WMo4Si3 [I4/mcm], (101) surface, 4.4 Å film
functional: r²SCAN
mean distance to the nearest neighbour: 2.523 Å
distance between the film's outermost nuclei: 2.791 Å
shortest distance between two atoms: 2.453 Å

orthorhombic Co₂Pt₂Cu(110) slab [#44], 4.3 Å film
functional: GGA-PBEsol
mean distance to the nearest neighbour: 2.456 Å
distance between the film's outermost nuclei: 2.214 Å
shortest distance between two atoms: 2.343 Å

RbGdO2 [R-3m], (11-20) surface, 7.0 Å film
functional: GGA-PBEsol
mean distance to the nearest neighbour: 2.331 Å
distance between the film's outermost nuclei: 5.804 Å
shortest distance between two atoms: 2.123 Å

hexagonal YZr₃(101̄0) slab [#194], 11.4 Å film
functional: r²SCAN
mean distance to the nearest neighbour: 3.155 Å
distance between the film's outermost nuclei: 9.808 Å
shortest distance between two atoms: 3.100 Å

orthorhombic La₅NiTe₂(100) slab [#55], 8.1 Å film
functional: r²SCAN
mean distance to the nearest neighbour: 2.963 Å
distance between the film's outermost nuclei: 7.131 Å
shortest distance between two atoms: 2.669 Å

tetragonal BaNiAuP(100) slab [#129], 7.7 Å film
functional: r²SCAN
mean distance to the nearest neighbour: 2.571 Å
distance between the film's outermost nuclei: 6.059 Å
shortest distance between two atoms: 2.146 Å

tetragonal Zr₄VN₄(110) slab [#87], 9.8 Å film
functional: r²SCAN
mean distance to the nearest neighbour: 2.106 Å
distance between the film's outermost nuclei: 8.586 Å
shortest distance between two atoms: 2.029 Å

tetragonal In₄AlSb₅(100) slab [#119], 6.9 Å film
functional: HSE06
mean distance to the nearest neighbour: 2.784 Å
distance between the film's outermost nuclei: 5.177 Å
shortest distance between two atoms: 2.661 Å

tetragonal YbAu₂Si₂(100) slab [#139], 6.4 Å film
functional: r²SCAN
mean distance to the nearest neighbour: 2.561 Å
distance between the film's outermost nuclei: 4.693 Å
shortest distance between two atoms: 2.336 Å

orthorhombic MnAlSi(010) slab [#62], 7.6 Å film
functional: GGA-PBEsol
mean distance to the nearest neighbour: 2.453 Å
distance between the film's outermost nuclei: 6.249 Å
shortest distance between two atoms: 2.428 Å

Nb4InC2P [P-6m2], (11-20) surface, 8.0 Å film
functional: r²SCAN
mean distance to the nearest neighbour: 2.283 Å
distance between the film's outermost nuclei: 7.075 Å
shortest distance between two atoms: 2.048 Å

Heusler Co₂MnGa(110) slab [#225], 4.0 Å film
functional: GGA-PBEsol
mean distance to the nearest neighbour: 2.380 Å
distance between the film's outermost nuclei: 2.435 Å
shortest distance between two atoms: 2.358 Å